Computed values

r2SCAN meta-GGA predicts that complex of one oxygen vacancy and 2 fluorine atoms near the a-HfO2/a-InGa3Zn2O8 interface (6.3 angstroms inside the InGa3Zn2O8 (amorphous) from interface 1) (remark: one site in one model; not checked against measurements) has a binding energy (positive if bound) relative to 2 free F atoms (charge 0 before and after) of 9.10 eV and a binding energy (positive if bound) relative to 2 free F atoms (Fermi level at the CBM of amorphous InGa3Zn2O8) of 9.10 eV.